With RPBE//rev-vdW-DF2, we obtain for the reaction Ru(C2H5)Cp(CO)2* → Ru(C2H5)Cp(CO)* + CO* on Ru(0001) precovered with 5.0 C2H5 per nm² (1.59 nm² cell) (remark: the layer rearranges into a higher form than its reference, and a lower one may exist; the search may have missed a lower arrangement of the layer; the reactant is unbound in this method, so this means little) a reaction barrier measured from the adsorbed reactant of 0.54 eV.
With RPBE//rev-vdW-DF2, we obtain for Si(CH3)2(OC(CH3)(CHC(CH3)(O)))* dissociation to CH3* + Si(CH3)(OC(CH3)(CHC(CH3)(O)))* on the (110) facet of molybdenum a reaction barrier measured from the adsorbed reactant of 0.56 eV.